DFT results

Within DFT-PBEsol, the (010) alpha-OsP₄ surface (18.7 Å slab) is found to have an E_vac − E_CBM of 4.9 eV. Within HISS, a F_{O} center (next to 2 Ge and 1 Pd) in a sheet of Pd₂GeO₆ (substitution level 1/30) is found to have an E_vac − E_CBM of 5.9 eV.